Computed values

BEEF-vdW run on CuHf3N4 in Pm-3m (remark: without LO-TO splitting) finished: highest phonon wavenumber at q = 0 (without LO–TO splitting) = 532 1/cm
DFT-HSE06 run on GeMo₂Si in Pmmm, No. 47 finished: formation energy = 0.14 eV per atom
PET-MAD-S 1.6 (machine-learned potential) run on BrS₄Sb₂Sc in C2/m, No. 12 finished: formation energy = -1.00 eV per atom
DFT (LDA) run on FH₄N in P6₃mc, No. 186, at 9 GPa finished: computed energy gap = 6.12 eV